Computed values

[HSE06 ΔSCF] SiO2 on Si(110), O atom (bonded to 2 Si at 1.66 to 1.68 Å with an angle of 120°; 1.5 Å from the defect's centre; 0.3 Å into the Si from the interface) at a Si vacancy (charge 0; 1.0 Å into the Si from the interface) in a stack (remark: atoms' shifts narrowly missed their lab check; one small model of the interface; atoms move off their sites): EB(O 1s, with defect) − EB(O 1s, same atom without defect) = 0.23 eV
[B2GP-PLYP-D3(BJ)//ωB97X-D3(BJ)] the gas-phase dissociative electron attachment e⁻ + SI2 → SI⁻ + I (remark: not checked against measurements): thermochemical threshold at 0 K = -0.92 eV
[rev-vdW-DF2//r2SCAN+rVV10] Si(100)-(2×1) surface with every surface dimer terminated by one H per atom, etch step (*Ge)2(*GeH)SiH + H(g) → (*Ge)(*GeH)SiH2 + *Ge• (H• breaking the Si-Ge back bond, from the Si side; Ge in place of three of the site's Si neighbours), 1.18 nm² cell (remark: not checked against measurements): energy of reaction, separated reactants to product = -1.28 eV
[r2SCAN-D4//PBE0-D3(BJ)] gas-phase reaction MgMe2 → MgMe + Me (remark: not checked against measurements): reaction enthalpy for bond cleavage at 298 K = 240.9 kJ/mol
[ωB97M-V//PBE0-D3(BJ)] gas-phase reaction Zn(OSiMe3)2 → Zn(OSiMe3) + OSiMe3 (remark: not checked against measurements): reaction enthalpy for bond cleavage at 298 K = 428.5 kJ/mol, Gibbs energy change on reaction at 298 K and 1 bar = 375 kJ/mol, Gibbs energy change on reaction at 500 K and 1 bar = 337 kJ/mol, Gibbs energy change on reaction at 700 K and 1 bar = 298 kJ/mol
[transition-state theory on r2SCAN+rVV10] clean (111) facet of Cu, reaction Hf(NMe2)4 → Hf(NMe2)3* + NMe2* (Hf(NMe2)4 = tetrakis(dimethylamido)hafnium) at a full inhibitor layer of butanethiol (bound by BuSH → C4H9S* + ½ H2; 6.1 per nm²), less one molecule per cell,, 1.48 nm² cell, gas at 10 Pa (remark: not checked against measurements; a surface atom is drawn up, over an unknown barrier; from a constrained structure, not a true saddle; its electronic state is in doubt; the final products' energy is unknown; with estimated vibrations): log10 of the net rate per site in s⁻¹ at 150 °C, ignoring competing reactions = -51.6, log10 of the net rate per site in s⁻¹ at 250 °C, ignoring competing reactions = -42.8, log10 of the net rate per site in s⁻¹ at 350 °C, ignoring competing reactions = -36.8
[LAK + Landauer transport] Ta in the Σ11 (332) symmetric grain boundary with a [1-10] tilt axis in bcc Mo, substituting for Mo, 4.3 solute atoms per nm² (remark: the same calculation in r2SCAN missed its lab check on pure metals' clean boundaries; may not be converged): change in specific resistance relative to the clean grain boundary = -0.022 fΩ m², RA product = 0.935 fΩ m², average electron reflection coefficient = 52.0 %, Landauer G/A = 0.5556 ×10¹⁵ S/m²
[DD-RSH-CAM] ordered Ge0.25Si0.75 [P-4m2, no. 115], point defect Br(Ge), an ordered alloy (remark: a charge may not be stable; a further charge may be stable; this method missed its lab check): max. stable charge state q = 1 e